one more H atom on NiAl(110) with Al/Ni termination and 11.0 H per nm² already adsorbed, supercell area of 1.64 nm² by rev-vdW-DF2 (remark: this method missed its lab check on clean surfaces) → ΔE_form, H2(g) reference -0.01 eV
atomic C coadsorbed with 10.7 preadsorbed F atoms per nm² on Mo(110), supercell area of 1.12 nm² by RPBE//rev-vdW-DF2 (remark: the same calculation in rev-vdW-DF2 missed its lab check on clean surfaces; the layer has a lower arrangement that the search missed) → formation energy (reference species: CH4(g), H2(g)) 1.43 eV, adsorption energy relative to that on the clean surface (positive = destabilized) 0.15 eV
SiH3SiHSiH3 adsorbed at 13.4 Si nm⁻² precoverage on the Ni-terminated δ-Ni2Si(100) surface (axes b<a<c), supercell area of 1.05 nm² by rev-vdW-DF2 (remark: this method missed its lab check on clean surfaces; the surface itself rearranges) → formation energy (reference species: SiH4(g), H2(g)) -1.21 eV
OOH adsorbed on Ru(0001) precovered with 5.9 C2H5 per nm², 1.02 nm² cell by optB88-vdW//rev-vdW-DF2 (remark: the same calculation in rev-vdW-DF2 missed its lab check on clean surfaces; an adsorbed state may be short-lived) → formation energy (reference species: H2O(g), H2(g)) 3.18 eV
CH3CH(CH3)NH adsorbed on Ni/Si-terminated NiSi(010) (axes b < a < c) by rev-vdW-DF2 (remark: this method missed its lab check) → formation energy E_f with respect to gaseous CH4, NH3 and H2 0.68 eV
V_O near the HfO2/Ge(001) interface, 0.2 Å into the amorphous HfO2 from interface 2, the lower (001) face of Ge against HfO2, at a site bonded to 2 Ge + 1 Hf, Fermi level at the VBM of Ge, against O2 molecules by HISS (remark: one site in one model; includes a wider rearrangement of the stack; the carrier is trapped on other atoms nearby; not checked against measurements) → formation energy of the defect with charge q = +1 3.68 eV
an O vacancy near the interface of amorphous Al2O3 on β-Ga2O3(-201), 3.1 Å into the amorphous Al2O3 from interface 1, at a site bonded to 3 Al, Fermi level at the VBM of β-Ga2O3, against O2 molecules by DFT-r2SCAN (remark: one site in one model; a lower structure may be missing; not checked against measurements) → formation energy of the defect with charge q = +2 -0.69 eV
interstitial Cl near the interface of amorphous HfO2 on amorphous In3GaZn2O8, 0.3 Å into the amorphous In3GaZn2O8 from interface 2, bonded to 1 O + 1 Zn at charge +1, bonded to 2 Hf + 1 Zn at charge -1, Fermi level at the VBM of amorphous In3GaZn2O8, against Cl2 molecules by DFT-HSE06 (remark: one site in one model; includes a wider rearrangement of the stack; not converged with the cell's size; not checked against measurements) → formation energy of the defect with charge q = +1 0.83 eV, formation energy of the defect with charge q = 0 2.98 eV
a P vacancy near the interface of pseudomorphic In0.5Ga0.5P on GaAs(001), 3.5 Å into the In0.5Ga0.5P from interface 1, at a site bonded to 2 Ga + 2 In, Fermi level at the VBM of GaAs, against black P by DFT-HSE06 (remark: one site in one model; not checked against measurements) → formation energy of the defect with charge q = +1 2.16 eV, formation energy of the defect with charge q = 0 2.99 eV, formation energy of the defect with charge q = -1 3.84 eV
Si vacancy near the Al2O3/Si(001) interface, 3.0 Å into the Si from interface 2, the lower (001) face of Si against Al2O3, at a site bonded to 4 Si, Fermi level at the VBM of Si, against Si by DFT-r2SCAN (remark: one site in one model; not converged with the cell's size; not checked against measurements) → formation energy of the defect with charge q = -3 6.18 eV
SiH3SiH2SiH2 adsorbed on the mixed cobalt/silicon-terminated (100) face of CoSi already covered with 8.5 chlorine atoms per square nanometer, supercell area of 1.17 nm² by r2SCAN+rVV10//rev-vdW-DF2 (remark: the same calculation in rev-vdW-DF2 missed its lab check on clean surfaces; the surface itself rearranges; the layer rearranges into a higher form than its reference, and a lower one may exist; the slab's lower magnetic state isn't used) → formation energy (reference species: SiH4(g), H2(g)) 0.55 eV
hydrogen interstitial near the heterointerface of an amorphous HfO2 film on amorphous In2O3, 0.9 Å inside a-In2O3 from interface 1, coordinated by 1 O (q = +1) or 2 In (q = -1), E_F = E_V of a-In2O3, H2 molecule reference by HISS (remark: one site in one model; not checked against measurements) → formation energy of the defect with charge q = +1 -4.16 eV